Computed values

[harmonic transition-state theory on rev-vdW-DF2] reaction Al(C2H5)3Cl* + TiCpCl2* → Ti(C2H5)CpCl2* + Al(C2H5)2Cl* on Al-terminated Al3Ti(110) (remark: this method missed its lab check on barriers; only an estimate, as no saddle converged): log10 of the forward rate constant in s⁻¹ (200 °C, per site at unit coverages) = -6.1, log10 of the forward rate constant in s⁻¹ (300 °C, per site at unit coverages) = -3.0, log10 of the forward rate constant in s⁻¹ (400 °C, per site at unit coverages) = -0.7